Relaxed structures from a DFT study of MoCp2Cl2 adsorbed on Mo(110) precovered with 1.7 (Cp) per nm²

They can include metastable forms and reference structures, such as a clean host or a free molecule. Learned potentials proposed many of the starting structures, and made any amorphous part.

A slab (C25Cl2H25Mo101), relaxed in rev-vdW-DF2 with the first 50 atoms held:
153
Lattice="13.6343 0 0 -4.5448 12.8545 0 0 0 27.5" pbc="T T F"
Mo 0 0 6
Mo 2.727 0 6
Mo 5.454 0 6
Mo 8.181 0 6
Mo 10.907 0 6
Mo -0.909 2.571 6
Mo 1.818 2.571 6
Mo 4.545 2.571 6
Mo 7.272 2.571 6
Mo 9.998 2.571 6
Mo -1.818 5.142 6
Mo 0.909 5.142 6
Mo 3.636 5.142 6
Mo 6.363 5.142 6
Mo 9.089 5.142 6
Mo -2.727 7.713 6
Mo 0 7.713 6
Mo 2.727 7.713 6
Mo 5.454 7.713 6
Mo 8.181 7.713 6
Mo -3.636 10.284 6
Mo -0.909 10.284 6
Mo 1.818 10.284 6
Mo 4.545 10.284 6
Mo 7.272 10.284 6
Mo 0.909 1.286 8.226
Mo 3.636 1.286 8.226
Mo 6.363 1.286 8.226
Mo 9.089 1.286 8.226
Mo 11.816 1.286 8.226
Mo 0 3.856 8.226
Mo 2.727 3.856 8.226
Mo 5.454 3.856 8.226
Mo 8.181 3.856 8.226
Mo 10.907 3.856 8.226
Mo -0.909 6.427 8.226
Mo 1.818 6.427 8.226
Mo 4.545 6.427 8.226
Mo 7.272 6.427 8.226
Mo 9.999 6.427 8.226
Mo -1.818 8.998 8.226
Mo 0.909 8.998 8.226
Mo 3.636 8.998 8.226
Mo 6.363 8.998 8.226
Mo 9.089 8.998 8.226
Mo -2.727 11.569 8.226
Mo 0 11.569 8.226
Mo 2.727 11.569 8.226
Mo 5.454 11.569 8.226
Mo 8.181 11.569 8.226
Mo 2.753 0.006 10.439
Mo 8.186 0.013 10.441
Mo 4.526 2.575 10.443
Mo -1.796 5.148 10.421
Mo 6.374 5.13 10.445
Mo -0.016 7.706 10.444
Mo 2.704 7.71 10.446
Mo 8.183 7.713 10.426
Mo -3.624 10.304 10.438
Mo 1.811 10.273 10.447
Mo 6.366 12.831 10.448
Mo 0.003 0.014 10.465
Mo 1.804 2.558 10.453
Mo 7.266 2.577 10.473
Mo 9.993 2.566 10.498
Mo 12.711 2.593 10.455
Mo 0.931 5.144 10.46
Mo 3.637 5.129 10.456
Mo 9.109 5.133 10.474
Mo 5.45 7.727 10.453
Mo 10.887 7.721 10.465
Mo -0.905 10.285 10.46
Mo 4.523 10.294 10.46
Mo 7.287 10.267 10.459
Mo 0.929 12.851 10.478
Mo 6.371 1.304 12.542
Mo -0.941 6.446 12.548
Mo 4.497 6.481 12.531
Mo 5.482 11.53 12.536
Mo 0.912 1.301 12.592
Mo 3.625 1.298 12.569
Mo 9.105 1.306 12.61
Mo -0.076 3.802 12.615
Mo 2.721 3.833 12.617
Mo 1.78 6.374 12.625
Mo 10.016 6.386 12.554
Mo 0.919 9.014 12.619
Mo 6.32 9.015 12.552
Mo -2.726 11.553 12.616
Mo 11.806 1.19 12.671
Mo 5.449 3.835 12.681
Mo 8.123 3.894 12.736
Mo 7.276 6.433 12.653
Mo -1.859 9.013 12.662
Mo 3.582 8.992 12.698
Mo 9.071 8.971 12.688
Mo 8.222 11.531 12.694
Mo 0.041 11.554 12.675
Mo 2.76 11.612 12.704
Mo 10.907 3.925 12.765
H 4.619 3.553 14.475
C -0.563 2.23 14.555
C -1.205 3.609 14.633
C 5.356 5.729 14.576
C 10.741 1.944 14.728
H 4.448 6.371 14.713
C -3.077 9.075 14.74
C 2.068 9.251 14.652
C 0.826 10.102 14.657
C -2.64 10.49 14.659
C -3.896 11.316 14.655
C 12.009 1.24 14.827
C 6.855 3.911 14.76
C 7.631 5.173 14.782
C 6.7 6.305 14.788
C 3.211 10.183 14.773
C 8.61 10.358 14.755
C 1.287 11.508 14.76
C 10.973 3.401 14.855
C 5.407 4.277 14.917
C 9.13 9.019 14.93
H 0.424 2.07 15.022
Cl 2.305 4.88 14.954
C 2.717 11.527 14.952
H 9.81 1.491 15.106
H -2.436 8.275 15.128
H -0.715 4.411 15.198
H 2.078 8.332 15.246
H 4.171 9.875 15.195
H 7.635 10.628 15.173
H 0.661 12.31 15.164
H 7.234 3.026 15.282
H 8.589 5.235 15.301
H -0.009 9.769 15.28
H -1.81 10.83 15.285
H -3.907 12.23 15.257
H 12.162 0.336 15.416
H 6.836 7.177 15.432
H 8.603 8.208 15.427
H 3.271 12.331 15.432
H 10.428 3.991 15.598
H 5.238 2.002 16.491
Mo 4.278 4.938 16.621
H 2.609 2.378 16.708
Cl 4.017 7.233 17.14
C 4.758 2.698 17.178
C 3.367 2.894 17.294
C 5.431 3.63 18.031
H 6.506 3.696 18.18
C 3.125 3.937 18.252
H 2.151 4.282 18.587
C 4.412 4.383 18.727
H 4.583 5.146 19.482

A slab (C25Cl2H25Mo101, net moment 1 μB), relaxed in rev-vdW-DF2 with the first 50 atoms held:
153
Lattice="13.6343 0 0 -4.5448 12.8545 0 0 0 27.5" pbc="T T F"
Mo 0 0 6
Mo 2.727 0 6
Mo 5.454 0 6
Mo 8.181 0 6
Mo 10.907 0 6
Mo -0.909 2.571 6
Mo 1.818 2.571 6
Mo 4.545 2.571 6
Mo 7.272 2.571 6
Mo 9.998 2.571 6
Mo -1.818 5.142 6
Mo 0.909 5.142 6
Mo 3.636 5.142 6
Mo 6.363 5.142 6
Mo 9.089 5.142 6
Mo -2.727 7.713 6
Mo 0 7.713 6
Mo 2.727 7.713 6
Mo 5.454 7.713 6
Mo 8.181 7.713 6
Mo -3.636 10.284 6
Mo -0.909 10.284 6
Mo 1.818 10.284 6
Mo 4.545 10.284 6
Mo 7.272 10.284 6
Mo 0.909 1.286 8.226
Mo 3.636 1.286 8.226
Mo 6.363 1.286 8.226
Mo 9.089 1.286 8.226
Mo 11.816 1.286 8.226
Mo 0 3.856 8.226
Mo 2.727 3.856 8.226
Mo 5.454 3.856 8.226
Mo 8.181 3.856 8.226
Mo 10.907 3.856 8.226
Mo -0.909 6.427 8.226
Mo 1.818 6.427 8.226
Mo 4.545 6.427 8.226
Mo 7.272 6.427 8.226
Mo 9.999 6.427 8.226
Mo -1.818 8.998 8.226
Mo 0.909 8.998 8.226
Mo 3.636 8.998 8.226
Mo 6.363 8.998 8.226
Mo 9.089 8.998 8.226
Mo -2.727 11.569 8.226
Mo 0 11.569 8.226
Mo 2.727 11.569 8.226
Mo 5.454 11.569 8.226
Mo 8.181 11.569 8.226
Mo -0.01 0.027 10.449
Mo 1.828 2.547 10.445
Mo 4.541 2.578 10.431
Mo 9.99 2.56 10.448
Mo -1.803 5.15 10.444
Mo 5.456 7.706 10.438
Mo 10.884 7.711 10.449
Mo -0.888 10.288 10.447
Mo 1.813 10.307 10.426
Mo 7.289 10.301 10.443
Mo -1.831 12.843 10.45
Mo 3.643 12.83 10.443
Mo 5.448 0.026 10.455
Mo 10.904 0 10.465
Mo 7.276 2.556 10.453
Mo 12.713 2.584 10.473
Mo 0.926 5.134 10.469
Mo 3.644 5.143 10.468
Mo 6.385 5.142 10.455
Mo 9.107 5.13 10.46
Mo -0.012 7.708 10.487
Mo 2.704 7.722 10.488
Mo 8.161 7.72 10.453
Mo -3.625 10.295 10.465
Mo 4.555 10.263 10.466
Mo 0.031 3.891 12.546
Mo 9.959 6.447 12.531
Mo 2.754 11.564 12.547
Mo 0.9 1.298 12.591
Mo 6.336 1.26 12.576
Mo 9.1 1.305 12.63
Mo 2.721 3.831 12.641
Mo 5.461 3.819 12.617
Mo 4.56 6.422 12.595
Mo 7.27 6.38 12.561
Mo -0.862 6.455 12.614
Mo 3.596 9.019 12.55
Mo -0.034 11.508 12.624
Mo -2.711 11.567 12.578
Mo 8.162 11.555 12.626
Mo 3.627 1.232 12.688
Mo 11.786 1.327 12.677
Mo 8.186 3.807 12.693
Mo 10.942 3.915 12.697
Mo 1.841 6.458 12.657
Mo -1.885 8.96 12.664
Mo 6.344 8.958 12.681
Mo 9.037 9.018 12.69
Mo 5.5 11.534 12.677
Mo 0.952 9.052 12.767
H 2.173 4.311 14.506
C 10.187 1.616 14.648
C 4.954 2.236 14.589
C 8.959 2.498 14.642
C 4.42 3.648 14.587
C 0.172 10.412 14.648
C -1.346 10.509 14.56
C -0.754 8.239 14.737
C 7.8 8.967 14.745
C 5.904 10.321 14.747
C 8.294 10.364 14.65
C 7.067 11.241 14.656
C 2.617 2.123 14.777
C 11.352 2.53 14.751
C 9.453 3.894 14.752
C -1.878 9.157 14.821
C 3.826 1.343 14.876
C 2.955 3.571 14.936
C 10.884 3.883 14.941
Cl 3.278 6.662 14.882
C 0.51 8.984 14.873
C 6.367 8.969 14.93
H 5.053 4.482 14.977
H -1.87 11.357 15.031
H 1.653 1.732 15.132
H 5.917 2.02 15.073
H -0.835 7.199 15.094
H 4.931 10.631 15.141
H 12.316 2.215 15.162
H 8.839 4.698 15.17
H 8.399 8.147 15.153
H 0.752 11.161 15.201
H 10.158 0.728 15.286
H 8.12 2.193 15.275
H 9.142 10.675 15.268
H 7.089 12.13 15.294
H 3.926 0.417 15.441
H 11.454 4.676 15.422
H 5.806 8.163 15.403
H -2.777 8.963 15.407
H 1.298 8.667 15.56
Mo 3.63 4.776 16.603
H 0.978 3.243 16.865
Cl 5.859 5.626 16.916
H 0.868 5.909 17.081
C 1.656 3.854 17.457
C 1.591 5.263 17.577
C 2.794 3.377 18.18
H 3.087 2.338 18.305
C 2.669 5.704 18.412
H 2.866 6.726 18.722
C 3.413 4.528 18.785
H 4.305 4.515 19.405

A slab (C25Cl2H25Mo101, net moment 1.1 μB), relaxed in rev-vdW-DF2 with the first 50 atoms held:
153
Lattice="13.6343 0 0 -4.5448 12.8545 0 0 0 27.5" pbc="T T F"
Mo 0 0 6
Mo 2.727 0 6
Mo 5.454 0 6
Mo 8.181 0 6
Mo 10.907 0 6
Mo -0.909 2.571 6
Mo 1.818 2.571 6
Mo 4.545 2.571 6
Mo 7.272 2.571 6
Mo 9.998 2.571 6
Mo -1.818 5.142 6
Mo 0.909 5.142 6
Mo 3.636 5.142 6
Mo 6.363 5.142 6
Mo 9.089 5.142 6
Mo -2.727 7.713 6
Mo 0 7.713 6
Mo 2.727 7.713 6
Mo 5.454 7.713 6
Mo 8.181 7.713 6
Mo -3.636 10.284 6
Mo -0.909 10.284 6
Mo 1.818 10.284 6
Mo 4.545 10.284 6
Mo 7.272 10.284 6
Mo 0.909 1.286 8.226
Mo 3.636 1.286 8.226
Mo 6.363 1.286 8.226
Mo 9.089 1.286 8.226
Mo 11.816 1.286 8.226
Mo 0 3.856 8.226
Mo 2.727 3.856 8.226
Mo 5.454 3.856 8.226
Mo 8.181 3.856 8.226
Mo 10.907 3.856 8.226
Mo -0.909 6.427 8.226
Mo 1.818 6.427 8.226
Mo 4.545 6.427 8.226
Mo 7.272 6.427 8.226
Mo 9.999 6.427 8.226
Mo -1.818 8.998 8.226
Mo 0.909 8.998 8.226
Mo 3.636 8.998 8.226
Mo 6.363 8.998 8.226
Mo 9.089 8.998 8.226
Mo -2.727 11.569 8.226
Mo 0 11.569 8.226
Mo 2.727 11.569 8.226
Mo 5.454 11.569 8.226
Mo 8.181 11.569 8.226
Mo 8.19 0.014 10.436
Mo 10.92 0.012 10.396
Mo -0.9 2.582 10.438
Mo 1.814 2.565 10.44
Mo 7.261 2.577 10.435
Mo -1.805 5.143 10.444
Mo 0.934 5.15 10.434
Mo 6.375 5.126 10.43
Mo 10.898 7.701 10.446
Mo -3.619 10.263 10.449
Mo 4.551 10.289 10.431
Mo 7.286 10.291 10.439
Mo 0.929 12.852 10.45
Mo 2.724 0.013 10.465
Mo 4.533 2.564 10.452
Mo 9.997 2.571 10.479
Mo 3.639 5.134 10.468
Mo 9.097 5.147 10.475
Mo -0.005 7.709 10.482
Mo 2.699 7.725 10.456
Mo 5.449 7.723 10.479
Mo 8.16 7.722 10.467
Mo -0.9 10.299 10.45
Mo 1.833 10.283 10.488
Mo -4.541 12.846 10.484
Mo 9.035 1.289 12.542
Mo -0.922 6.37 12.547
Mo 4.541 6.457 12.519
Mo 8.21 11.509 12.539
Mo 5.459 11.55 12.532
Mo 6.374 1.229 12.559
Mo 3.602 1.307 12.575
Mo -0.04 3.791 12.586
Mo 2.744 3.842 12.596
Mo 5.474 3.812 12.648
Mo 1.791 6.386 12.637
Mo 10.024 6.395 12.558
Mo 9.034 8.982 12.564
Mo -0.028 11.527 12.647
Mo 11.776 1.225 12.671
Mo 0.902 1.302 12.705
Mo 8.156 3.827 12.689
Mo 10.947 3.844 12.698
Mo 7.268 6.412 12.729
Mo -1.867 8.94 12.676
Mo 0.862 9.008 12.694
Mo 3.616 8.997 12.721
Mo 6.357 9.06 12.702
Mo -2.685 11.552 12.694
Mo 2.788 11.598 12.678
H 4.602 3.671 14.385
C 0.074 2.636 14.622
C -1.147 3.529 14.627
C 5.565 5.761 14.593
C -0.011 10.35 14.647
C 5.708 10.532 14.613
C -1.255 11.211 14.635
C 4.528 11.456 14.625
C -0.425 1.247 14.731
C 11.317 2.622 14.723
C 6.866 3.79 14.714
C -0.476 8.942 14.732
C -2.401 10.268 14.727
C 7.758 4.968 14.776
H 4.723 6.436 14.848
C 5.16 9.158 14.756
C 3.333 10.611 14.77
C 11.771 1.255 14.895
C 5.467 4.29 14.888
Cl 2.366 5.107 14.903
C 6.952 6.187 14.869
C -1.907 8.924 14.918
C 3.726 9.232 14.952
H 0.146 8.14 15.144
H -3.376 10.556 15.13
H 0.176 0.44 15.162
H 7.166 2.853 15.19
H 10.36 2.937 15.153
H 0.924 2.957 15.229
H 5.729 8.362 15.238
H 6.602 10.816 15.178
H 2.425 11.004 15.23
H 4.586 12.401 15.174
H -1.111 4.429 15.25
H 8.732 4.92 15.266
H 0.77 10.658 15.346
H -1.252 12.101 15.274
H 11.207 0.477 15.407
H -2.467 8.115 15.382
H 3.154 8.49 15.507
H 7.21 6.99 15.561
H 5.382 1.806 16.058
H 2.745 2.071 16.096
Mo 4.271 4.651 16.639
C 4.827 2.356 16.818
C 3.424 2.492 16.838
Cl 4.097 6.81 17.546
C 5.389 3.121 17.887
C 3.059 3.335 17.946
H 6.443 3.189 18.142
H 2.048 3.583 18.257
C 4.288 3.706 18.61
H 4.369 4.33 19.496

A slab (C25Cl2H25Mo101, net moment 1 μB), relaxed in rev-vdW-DF2 with the first 50 atoms held:
153
Lattice="13.6343 0 0 -4.5448 12.8545 0 0 0 27.5" pbc="T T F"
Mo 0 0 6
Mo 2.727 0 6
Mo 5.454 0 6
Mo 8.181 0 6
Mo 10.907 0 6
Mo -0.909 2.571 6
Mo 1.818 2.571 6
Mo 4.545 2.571 6
Mo 7.272 2.571 6
Mo 9.998 2.571 6
Mo -1.818 5.142 6
Mo 0.909 5.142 6
Mo 3.636 5.142 6
Mo 6.363 5.142 6
Mo 9.089 5.142 6
Mo -2.727 7.713 6
Mo 0 7.713 6
Mo 2.727 7.713 6
Mo 5.454 7.713 6
Mo 8.181 7.713 6
Mo -3.636 10.284 6
Mo -0.909 10.284 6
Mo 1.818 10.284 6
Mo 4.545 10.284 6
Mo 7.272 10.284 6
Mo 0.909 1.286 8.226
Mo 3.636 1.286 8.226
Mo 6.363 1.286 8.226
Mo 9.089 1.286 8.226
Mo 11.816 1.286 8.226
Mo 0 3.856 8.226
Mo 2.727 3.856 8.226
Mo 5.454 3.856 8.226
Mo 8.181 3.856 8.226
Mo 10.907 3.856 8.226
Mo -0.909 6.427 8.226
Mo 1.818 6.427 8.226
Mo 4.545 6.427 8.226
Mo 7.272 6.427 8.226
Mo 9.999 6.427 8.226
Mo -1.818 8.998 8.226
Mo 0.909 8.998 8.226
Mo 3.636 8.998 8.226
Mo 6.363 8.998 8.226
Mo 9.089 8.998 8.226
Mo -2.727 11.569 8.226
Mo 0 11.569 8.226
Mo 2.727 11.569 8.226
Mo 5.454 11.569 8.226
Mo 8.181 11.569 8.226
Mo 5.465 0.015 10.424
Mo 1.805 2.555 10.443
Mo -1.792 5.142 10.438
Mo 0.932 5.141 10.441
Mo 6.384 5.126 10.434
Mo 2.7 7.717 10.443
Mo 10.899 7.704 10.445
Mo 4.543 10.265 10.431
Mo 6.348 12.848 10.423
Mo 2.736 0.003 10.456
Mo -0.91 2.585 10.45
Mo 4.523 2.574 10.453
Mo 7.263 2.575 10.451
Mo 9.993 2.572 10.487
Mo 3.636 5.136 10.462
Mo 9.109 5.14 10.477
Mo -0.004 7.714 10.481
Mo 5.461 7.712 10.461
Mo 8.168 7.727 10.453
Mo -3.616 10.273 10.463
Mo -0.896 10.295 10.45
Mo 1.833 10.279 10.465
Mo 7.266 10.304 10.459
Mo -4.535 12.847 10.479
Mo 3.653 12.852 10.462
Mo 6.378 1.257 12.548
Mo -0.929 6.4 12.538
Mo 4.508 6.444 12.513
Mo 11.81 1.218 12.634
Mo 0.937 1.255 12.623
Mo 3.608 1.307 12.577
Mo 9.102 1.331 12.601
Mo -0.057 3.78 12.613
Mo 2.7 3.828 12.608
Mo 1.775 6.374 12.63
Mo 10.009 6.427 12.563
Mo 9.061 8.992 12.564
Mo -0.009 11.542 12.611
Mo 8.226 11.529 12.56
Mo 2.733 11.648 12.578
Mo 5.456 3.83 12.671
Mo 8.139 3.879 12.711
Mo 7.287 6.439 12.713
Mo -1.845 8.962 12.703
Mo 0.9 9.019 12.694
Mo 3.636 8.997 12.674
Mo 6.346 9.006 12.688
Mo 5.441 11.544 12.679
Mo -2.676 11.568 12.726
Mo 10.917 3.922 12.778
H 4.603 3.526 14.41
C -0.539 2.254 14.535
C -1.149 3.644 14.646
C 5.43 5.671 14.56
C 0.142 10.395 14.647
C 3.859 11.093 14.638
C 10.755 2.028 14.7
C 6.849 3.798 14.734
C 5.058 9.088 14.746
C -1.088 11.271 14.659
C 12.007 1.283 14.776
C 7.675 5.026 14.77
C 6.791 6.2 14.823
H 4.538 6.298 14.79
C -0.345 8.999 14.756
C 3.691 9.631 14.788
C 6.002 10.222 14.78
C -2.248 10.354 14.772
C 11.03 3.47 14.875
C 5.42 4.212 14.903
Cl 2.244 4.952 14.895
C -1.777 9.001 14.947
C 5.25 11.461 14.867
H 3.059 11.804 14.926
H 0.437 2.045 15.008
H 9.808 1.603 15.068
H 7.2 2.882 15.216
H -0.634 4.433 15.206
H 0.269 8.189 15.166
H 7.005 10.131 15.202
H -3.209 10.668 15.191
H 8.636 5.045 15.287
H 5.286 8.168 15.278
H 0.993 10.706 15.259
H -1.066 12.179 15.269
H 12.149 0.369 15.354
H -2.341 8.203 15.426
H 5.582 12.339 15.418
H 6.977 7.003 15.54
H 2.951 9.195 15.465
H 10.494 4.062 15.622
H 5.366 1.8 16.209
H 2.715 2.025 16.201
Mo 4.19 4.64 16.614
C 4.788 2.376 16.931
C 3.382 2.489 16.927
Cl 3.873 6.846 17.383
C 5.323 3.206 17.964
C 2.991 3.381 17.988
H 6.373 3.309 18.225
H 1.973 3.63 18.272
C 4.205 3.812 18.642
H 4.264 4.485 19.493

A slab (C25Cl2H25Mo101), relaxed in rev-vdW-DF2 with the first 50 atoms held:
153
Lattice="13.6343 0 0 -4.5448 12.8545 0 0 0 27.5" pbc="T T F"
Mo 0 0 6
Mo 2.727 0 6
Mo 5.454 0 6
Mo 8.181 0 6
Mo 10.907 0 6
Mo -0.909 2.571 6
Mo 1.818 2.571 6
Mo 4.545 2.571 6
Mo 7.272 2.571 6
Mo 9.998 2.571 6
Mo -1.818 5.142 6
Mo 0.909 5.142 6
Mo 3.636 5.142 6
Mo 6.363 5.142 6
Mo 9.089 5.142 6
Mo -2.727 7.713 6
Mo 0 7.713 6
Mo 2.727 7.713 6
Mo 5.454 7.713 6
Mo 8.181 7.713 6
Mo -3.636 10.284 6
Mo -0.909 10.284 6
Mo 1.818 10.284 6
Mo 4.545 10.284 6
Mo 7.272 10.284 6
Mo 0.909 1.286 8.226
Mo 3.636 1.286 8.226
Mo 6.363 1.286 8.226
Mo 9.089 1.286 8.226
Mo 11.816 1.286 8.226
Mo 0 3.856 8.226
Mo 2.727 3.856 8.226
Mo 5.454 3.856 8.226
Mo 8.181 3.856 8.226
Mo 10.907 3.856 8.226
Mo -0.909 6.427 8.226
Mo 1.818 6.427 8.226
Mo 4.545 6.427 8.226
Mo 7.272 6.427 8.226
Mo 9.999 6.427 8.226
Mo -1.818 8.998 8.226
Mo 0.909 8.998 8.226
Mo 3.636 8.998 8.226
Mo 6.363 8.998 8.226
Mo 9.089 8.998 8.226
Mo -2.727 11.569 8.226
Mo 0 11.569 8.226
Mo 2.727 11.569 8.226
Mo 5.454 11.569 8.226
Mo 8.181 11.569 8.226
Mo 0.009 0.022 10.401
Mo 1.812 2.593 10.43
Mo 7.263 2.561 10.439
Mo 9.973 2.578 10.445
Mo 0.897 5.126 10.427
Mo 0 7.72 10.427
Mo 2.72 7.709 10.448
Mo 5.451 7.688 10.443
Mo -3.634 10.288 10.446
Mo 4.56 10.274 10.395
Mo 0.915 12.847 10.395
Mo 2.727 0.002 10.459
Mo 10.902 0.019 10.481
Mo 4.532 2.576 10.455
Mo 12.714 2.558 10.463
Mo -1.817 5.142 10.468
Mo 3.652 5.141 10.46
Mo 6.357 5.139 10.485
Mo 9.09 5.155 10.474
Mo 8.185 7.709 10.5
Mo 10.905 7.705 10.468
Mo -0.887 10.264 10.47
Mo 1.828 10.299 10.452
Mo 7.251 10.292 10.451
Mo 3.641 12.837 10.467
Mo 3.656 1.225 12.543
Mo 3.631 8.982 12.531
Mo 6.358 1.305 12.585
Mo 11.772 1.292 12.57
Mo 10.951 3.886 12.57
Mo 1.813 6.428 12.553
Mo -0.943 6.464 12.582
Mo -1.755 9.011 12.631
Mo 6.393 9.095 12.643
Mo 0.003 11.538 12.614
Mo -2.777 11.598 12.566
Mo 2.691 11.56 12.568
Mo 8.249 11.636 12.628
Mo 0.942 1.305 12.676
Mo 9.019 1.298 12.697
Mo 0.047 3.812 12.668
Mo 2.729 3.837 12.659
Mo 5.46 3.837 12.675
Mo 8.199 3.864 12.689
Mo 4.508 6.467 12.693
Mo 7.284 6.453 12.676
Mo 9.118 9.02 12.67
Mo 5.387 11.578 12.678
Mo 9.948 6.509 12.778
Mo 0.969 8.97 12.78
H 6.478 7.476 14.116
C 7.62 9.971 14.456
C 2.533 1.783 14.642
C 6.22 2.368 14.65
Cl 11.478 5.39 14.592
C 2.742 6.757 14.646
C 3.64 7.941 14.619
C 6.119 10.323 14.556
Cl -1.539 10.791 14.598
C 7.429 1.476 14.663
C 1.304 3.768 14.745
C 6.732 3.756 14.746
C 1.351 7.275 14.726
C 2.761 9.145 14.698
C 8.603 2.36 14.78
C 0.378 2.62 14.772
C 2.681 3.246 14.791
Mo 8.182 7.893 14.759
C 8.311 11.225 14.797
C 5.997 11.775 14.794
C 7.368 12.316 14.801
H 3.346 1.087 14.919
C 1.151 1.392 14.866
C 8.164 3.725 14.927
C 1.377 8.722 14.914
H 6.134 4.584 15.138
H 3.125 10.076 15.145
H 12.14 0.437 15.245
H 7.389 0.538 15.224
H 9.566 2.036 15.188
H 5.356 2.073 15.25
H -0.631 2.705 15.182
H 1.038 4.703 15.238
H 3.011 5.884 15.246
H 0.547 6.687 15.174
H 4.563 7.928 15.209
H 5.472 9.675 15.157
H 9.312 11.257 15.229
H 0.837 0.496 15.4
H 8.76 4.525 15.352
H 3.433 3.678 15.458
H 5.253 12.157 15.503
H 0.68 9.254 15.565
H 9.957 5.983 16.43
C 9.226 6.772 16.559
H 7.281 5.662 16.69
C 7.82 6.604 16.709
C 9.528 8.161 16.714
H 10.516 8.612 16.652
C 7.249 7.892 16.956
C 8.307 8.838 16.972
H 6.197 8.108 17.125
H 8.193 9.908 17.122
